Computed values

HF-dosed hydroxylated m-ZrO2(001), 7.5 bridging OH/nm² before dosing and 5.6 HF/nm² adsorbed, 1.07 nm² supercell
functional: r²SCAN+rVV10
remark: a lower structure may exist; a rebuilt layer, which a real surface needn't reach; from a provisional projection
bond-averaged F-Zr ICOHP for added F atoms with Zr coordination number 1: -4.62 eV
mean ICOBI per F–Zr bond, added F with 1 Zr neighbors: 0.53